Computed values

Calculations on C3Si3N8 in Pm with PBEsol yield a mean distance from the C site to its 4 nearest neighbours of 1.514 Å.
Calculations on SnCSi in Cm, monoclinic with PBE yield a mean distance from the C site to its 4 nearest neighbours of 2.098 Å.